optPBE-vdW gives KrF2 in Fm-3m, no. 225 (at p = 4 GPa) (remark: doubtful: a missing or small moment may come from starting with too little spin, or none) an average DOS within approximately ±0.2 eV of the Fermi level of 2.772 states/eV per atom and a mean Fermi velocity ⟨v_F⟩ of 1.064 10⁵ m/s.
DFT-LDA predicts that Mo4Ti5 in P-3m1, no. 164 has an average DOS within approximately ±0.2 eV of the Fermi level of 1.195 states/eV per atom.
DFT-LDA predicts that CuFeNb3 in Fmmm, no. 69 has an average DOS within approximately ±0.2 eV of the Fermi level of 1.212 states/eV per atom.
HSE gives WV4C4N in R-3m, no. 166 (using the Ti4WC4N cell parameters) an average DOS within approximately ±0.2 eV of the Fermi level of 0.455 states/eV per atom.
GGA-PBEsol gives δ-SnAu in P6_3/mmc, no. 194 (+0.75% axial strain in the [0001] direction) an average DOS within approximately ±0.2 eV of the Fermi level of 0.330 states/eV per atom, a mean Fermi velocity ⟨v_F⟩ of 11.53 10⁵ m/s, a strain-induced change in total energy of 0.577 meV atom⁻¹ and a uniaxial stress σ (positive in tension) of 1.007 GPa.
HSE gives ZnPbSe2 in P4/mmm, no. 123 an average DOS within approximately ±0.2 eV of the Fermi level of 0.148 states/eV per atom.
LDA (VWN) predicts that Ir2PdSi2 in P-3m1, no. 164 has an average DOS within approximately ±0.2 eV of the Fermi level of 0.553 states/eV per atom.
GGA-PBEsol predicts that Nb3Ti2Mo2 in R-3m has an average DOS within approximately ±0.2 eV of the Fermi level of 1.154 states/eV per atom.
mBEEF predicts that Co2IrNb in Amm2, no. 38 (+2% [010] uniaxial strain, lateral dimensions fixed) has an average DOS within approximately ±0.2 eV of the Fermi level of 0.743 states/eV per atom.
LAK gives Pt3Y in Pm-3m, no. 221 (using the YSn3 cell parameters) an average DOS within approximately ±0.2 eV of the Fermi level of 0.958 states/eV per atom.
DFT-LDA predicts that EuMg2La in Fm-3m has an average DOS within approximately ±0.2 eV of the Fermi level of 1.313 states/eV per atom, a mean Fermi velocity ⟨v_F⟩ of 2.481 10⁵ m/s, a near-E_F spin polarization of 19.15 % and a highest spin moment of any atom of 6.732 Bohr magnetons.
GW (G0W0@PBEsol) gives VMo2 in P-3m1 an average DOS within approximately ±0.2 eV of the Fermi level of 0.606 states/eV per atom and a mean Fermi velocity ⟨v_F⟩ of 5.180 10⁵ m/s.
HSE predicts that Nb4Ti in C2/m, no. 12 (-1.6% axial strain in the [100] direction) has an average DOS within approximately ±0.2 eV of the Fermi level of 1.076 states/eV per atom, a strain-induced change in total energy of 2.456 meV atom⁻¹ and a uniaxial stress σ (positive in tension) of -2.429 GPa.
r²SCAN gives Al5Pt3Ti in Imm2, no. 44 (+2% axial strain in the [100] direction) an average DOS within approximately ±0.2 eV of the Fermi level of 0.534 states/eV per atom, a strain-induced change in total energy of 3.139 meV atom⁻¹ and a uniaxial stress σ (positive in tension) of 3.156 GPa.
HSE gives CuMgBa in P4/nmm, no. 129 (under biaxial strain of +2% in the (001) plane) an average DOS within approximately ±0.2 eV of the Fermi level of 0.647 states/eV per atom.
r2SCAN+rVV10 predicts that Ti2MgC in R3m, no. 160 has an average DOS within approximately ±0.2 eV of the Fermi level of 0.634 states/eV per atom and a mean Fermi velocity ⟨v_F⟩ of 3.048 10⁵ m/s.
LAK gives TaZr4N4 in I4/m, no. 87 an average DOS within approximately ±0.2 eV of the Fermi level of 0.273 states/eV per atom.
r²SCAN predicts that Ni2ZrSb in Fm-3m, no. 225 has an average DOS within approximately ±0.2 eV of the Fermi level of 0.333 states/eV per atom and a mean Fermi velocity ⟨v_F⟩ of 6.637 10⁵ m/s.
r²SCAN gives RuRh in Pmma an average DOS within approximately ±0.2 eV of the Fermi level of 1.098 states/eV per atom and a mean Fermi velocity ⟨v_F⟩ of 4.133 10⁵ m/s.
r2SCAN+SOC predicts that Al4PtCo2 in Imm2, no. 44 has an average DOS within approximately ±0.2 eV of the Fermi level of 0.441 states/eV per atom.
GGA-PBEsol gives Al6CuPt in P4/mmm, no. 123 (at p = 3 GPa) an average DOS within approximately ±0.2 eV of the Fermi level of 0.356 states/eV per atom.
BEEF-vdW gives NiMn2Ge in P4/mmm, no. 123 an average DOS within approximately ±0.2 eV of the Fermi level of 0.881 states/eV per atom, a mean Fermi velocity ⟨v_F⟩ of 2.082 10⁵ m/s, a near-E_F spin polarization of 4.90 %, a highest spin moment of any atom of 2.380 Bohr magnetons, a MCA energy (positive for easy-axis anisotropy) of 0.153 meV atom⁻¹ and a magnetocrystalline anisotropy energy density (positive for an easy axis) of 2.097 MJ/m³.
v2-sregTM predicts that EuCsTe2 in P6_3/mmc, no. 194 (-1.2% axial strain in the [0001] direction) has an average DOS within approximately ±0.2 eV of the Fermi level of 1.035 states/eV per atom, a near-E_F spin polarization of 82.98 % and a highest spin moment of any atom of 6.280 Bohr magnetons.
MS0 gives AlMo6Si in P4/mmm, no. 123 an average DOS within approximately ±0.2 eV of the Fermi level of 0.754 states/eV per atom.
GGA-PBEsol predicts that Cu2GeS3 in Imm2, no. 44 (+4.5% equibiaxial strain in (100), other strain components zero) has an average DOS within approximately ±0.2 eV of the Fermi level of 0.116 states/eV per atom, a strain-induced change in total energy of 39.58 meV atom⁻¹ and a half-trace of the in-plane stress tensor (compression negative) of 7.168 GPa.
GGA-PBEsol gives CuSc3 in Cmcm, no. 63 an average DOS within approximately ±0.2 eV of the Fermi level of 1.434 states/eV per atom.
revTPSS gives Y3Mg2 in P4/mmm, no. 123 (at p = 4.5 GPa) an average DOS within approximately ±0.2 eV of the Fermi level of 1.247 states/eV per atom.
TM predicts that GeO2 in Fm-3m, no. 225 has an average DOS within approximately ±0.2 eV of the Fermi level of 0.059 states/eV per atom.
GGA-PBEsol gives TaAl2 in P6422 an average DOS within approximately ±0.2 eV of the Fermi level of 0.686 states/eV per atom.
GGA-PBEsol gives CdNaSi in P4/nmm, no. 129 (using the NaAlSi cell parameters) an average DOS within approximately ±0.2 eV of the Fermi level of 0.298 states/eV per atom.
GGA-PBEsol gives Cu4AgRu3 in Cm, no. 8 (using the Co3AgCu4 cell parameters) an average DOS within approximately ±0.2 eV of the Fermi level of 0.887 states/eV per atom.
SOGGA11 predicts that SnHgSeTe in Amm2, no. 38 has an average DOS within approximately ±0.2 eV of the Fermi level of 0.399 states/eV per atom.